Calculated properties

Compound & Space group & System & Theory & Remark & Highest-frequency Γ mode without LO–TO splitting [1/cm] \\
\hline
Al2LuSi2 & P-3m1 & (0001) plane strained biaxially by +0.8% & DFT-r2SCAN & without LO-TO splitting & 376 \\
PPd2 & Fm-3m & - & DFT-PBEsol & without LO-TO splitting & 277 \\
ordered Ta0.5Nb0.5Bi & Pmm2 & - & DFT-r2SCAN & without LO-TO splitting & 208 \\
V5Zn & Cmmm & cell parameters taken from V5Au & DFT-PBEsol & without LO-TO splitting & 293 \\
Ag2HgS3SeSn & Cm & uniaxial [010] strain of +1% & DFT-PBEsol & without LO-TO splitting & 320 \\
In3AlN3Sb & R3m & - & DFT-r2SCAN & without LO-TO splitting & 614 \\
Ba4Bi4InTl3 & Cm & - & DFT-r2SCAN & without LO-TO splitting & 112 \\
Ga2SiTe & I-42d & +1% uniaxial strain along [001] & DFT-PBEsol & without LO-TO splitting & 400 \\
Co5Fe4 & I4/mmm & - & EAM (force field) & without LO-TO splitting & 266 \\
ordered Mg0.25Hg0.75S0.25Se0.5Te0.25 & Cm & (100) plane strained biaxially by -1.2% & DFT-r2SCAN & without LO-TO splitting & 340 \\
Sc4C2SbTe & P-6m2 & - & SevenNet-0 (machine-learned potential) & without LO-TO splitting & 429 \\
GaPt2Sc & I-4m2 & - & DFT-PBEsol & without LO-TO splitting & 268 \\